Calculated properties

According to GGA-PBEsol, a neutral In interstitial in InAl7N8 [Cm] (32-atom cell, from the pure elements) has a formation enthalpy of 10.77 eV.
At the r2SCAN+SOC level, a neutral hafnium-site vacancy in monoclinic Hf2Mo4CN5 [C2] (36-atom cell, from the pure elements) (remark: doubtful: it includes the strain energy of another functional's geometry) shows a formation enthalpy of 3.86 eV.
According to HSE06, a neutral oxygen interstitial in rhombohedral scandium aluminum tungsten oxide Sc3Al3WO12 [R3] (38-atom cell, from the pure elements) (remark: doubtful: it includes the strain energy of another functional's geometry) has a formation enthalpy of 3.46 eV.
According to MACE-MPA-0 (machine-learned potential), a neutral Zr-on-Hf antisite in HfZr3O8 [I-42m] (48-atom cell, from the pure elements) has a formation enthalpy of 0.60 eV.
At the LDA level, a neutral selenium-site vacancy (site 1 of 3) in monoclinic Cd5S2Se3 [Cm] (30-atom cell, from the pure elements) shows a formation enthalpy of 2.54 eV.
According to r²SCAN, neutral antisite niobium on the titanium sublattice in trigonal TiNbCSn [P-3m1] (32-atom cell, from the pure elements) has a formation enthalpy of 0.63 eV.
At the LDA level, a neutral selenium-site vacancy (site 2 of 4) in triclinic Ge6SSe4Te [P1] (24-atom cell, from the pure elements) (remark: doubtful: it includes the strain energy of another functional's geometry) shows a formation enthalpy of 2.33 eV.
According to GGA-PBEsol, a neutral germanium-site vacancy (site 3 of 5) in monoclinic tin germanide SnGe3 [C2] (36-atom cell, Sn-rich) (remark: doubtful: it relaxed to a cell whose proportions differ from the given one's by over 8%) has a formation enthalpy of 1.84 eV.
According to r2SCAN+D3(BJ), a neutral fluorine-site vacancy (site 4 of 6) in triclinic AuSb2F12 [P-1] (30-atom cell, from the pure elements) (remark: doubtful: it includes the strain energy of another functional's geometry) has a formation enthalpy of 2.70 eV.
According to r2SCAN+SOC, a neutral gallium-site vacancy (5-fold site) in tetragonal LaRhGa6 intermetallic [P4/mmm] (32-atom cell, from the pure elements) (remark: doubtful: it includes the strain energy of another functional's geometry) has a formation enthalpy of 1.14 eV.
At the r²SCAN level, a neutral copper-site vacancy (site 2 of 5) in tetragonal Y2Cu7Al intermetallic [P-4m2] (40-atom cell, from the pure elements) shows a formation enthalpy of 0.93 eV.
At the optB88-vdW level, neutral antisite magnesium on the ruthenium sublattice in cubic magnesium ruthenium hydride Mg2RuH6 [Fm-3m] (72-atom cell, from the pure elements) (remark: doubtful: it includes the strain energy of another functional's geometry) shows a formation enthalpy of 2.94 eV.
At the PET-OMAD-S (machine-learned potential) level, a neutral gallium-site vacancy in tetragonal Ba2GaBi5 intermetallic [I4mm] (32-atom cell, from the pure elements) shows a formation enthalpy of 0.19 eV.
At the r2SCAN+D3(BJ)-ATM level, a neutral zinc-site vacancy (site 4 of 4) in orthorhombic cadmium zinc oxide CdZn7O8 [Pmm2] (32-atom cell, from the pure elements) shows a formation enthalpy of 6.21 eV.
According to PET-OMAD-S (machine-learned potential), a neutral Li interstitial in Rb2TcF6 [P-3m1] (27-atom cell, from the pure elements) has a formation enthalpy of -2.05 eV.
According to GGA-PBEsol, a neutral Au vacancy in a sheet of AuInTe2 (32-atom cell, from the pure elements) has a formation enthalpy of 0.52 eV.
According to r²SCAN, neutral antisite magnesium on the lead sublattice (site 1 of 3) in rhombohedral MgPb3S3Se [R3m] (32-atom cell, from the pure elements) has a formation enthalpy of -1.50 eV.
According to r2SCAN+D3(BJ)-ATM, neutral antisite aluminum on the yttrium sublattice (6-fold site) in tetragonal Y3Al2 intermetallic [P4/mbm] (30-atom cell, Y-rich) has a formation enthalpy of 2.24 eV.
According to PET-MAD-S 1.6 (machine-learned potential), a neutral Ga-on-Zn antisite (site 3 of 3) in La2Zn4GaAl3 [P-4m2] (30-atom cell, from the pure elements) has a formation enthalpy of -0.23 eV.
According to GGA-PBEsol, a neutral zinc-site vacancy (next to 4 Ir and 8 Zn) in tetragonal Ir2CuZn5 intermetallic [I4/mmm] (32-atom cell, from the pure elements) has a formation enthalpy of 1.03 eV.
At the r²SCAN level, a neutral iron-site vacancy in cubic iron molybdenum oxide FeMoO4 [F-43m] (24-atom cell, from the pure elements) (remark: doubtful) shows a formation enthalpy of 1.33 eV.
At the r²SCAN level, a neutral cesium-site vacancy in tetragonal cesium sodium copper oxide CsNa2CuO2 [I4/mmm] (30-atom cell, from the pure elements) shows a formation enthalpy of 1.43 eV.
At the r²SCAN level, neutral antisite magnesium on the lanthanum sublattice in rhombohedral magnesium lanthanum molybdenum oxide MgLa2MoO6 [R-3] (30-atom cell, from the pure elements) shows a formation enthalpy of 3.04 eV.
According to PBEsol+D3(BJ), neutral lithium at an interstitial site in monoclinic Cd2Zn4S5Se [Cm] (36-atom cell, from the pure elements) (remark: doubtful: it includes the strain energy of another functional's geometry) has a formation enthalpy of -0.25 eV.
According to r2SCAN+D3(BJ)-ATM, a neutral indium-site vacancy (site 1 of 6) in triclinic In6GaP4As3 [P1] (28-atom cell, from the pure elements) (remark: doubtful: it includes the strain energy of another functional's geometry) has a formation enthalpy of 3.93 eV.
At the PET-MAD-S 1.6 (machine-learned potential) level, a neutral Rh vacancy (next to 6 Ga, 6 Rh and 2 Sc) in ScRh4Ga3 [Pmmm] (32-atom cell, from the pure elements) shows a formation enthalpy of 1.60 eV.
According to BEEF-vdW, a neutral Mn-on-Rh antisite in Mn2IrRhCo2Al2 [P-4m2] (32-atom cell, from the pure elements) (remark: doubtful: it includes the strain energy of another functional's geometry) has a formation enthalpy of 0.69 eV.
At the HSE06 level, a neutral aluminum-site vacancy in trigonal yttrium copper aluminum germanide Y3CuAl3Ge2 [P31m] (27-atom cell, from the pure elements) (remark: doubtful: it includes the strain energy of another functional's geometry) shows a formation enthalpy of 1.60 eV.
At the HSE06 level, neutral antisite tantalum on the antimony sublattice in tetragonal titanium tantalum antimonide Ti5TaSb2 [P-4m2] (32-atom cell, from the pure elements) (remark: doubtful: it includes the strain energy of another functional's geometry) shows a formation enthalpy of 0.97 eV.
At the GGA-PBEsol level, a neutral aluminum-site vacancy in tetragonal nickel aluminum arsenide Ni5AlAs [P4/mmm] (28-atom cell, from the pure elements) shows a formation enthalpy of 4.44 eV.
At the r²SCAN level, a neutral germanium-site vacancy (site 2 of 3) in monoclinic SiGe [C2] (30-atom cell, Ge-rich) shows a formation enthalpy of 3.52 eV.
According to GAM, a neutral sulfur-site vacancy in tetragonal cobalt gold sulfide Co2AuS4 [I41/amd] (28-atom cell, from the pure elements) (remark: doubtful: it includes the strain energy of another functional's geometry) has a formation enthalpy of 0.42 eV.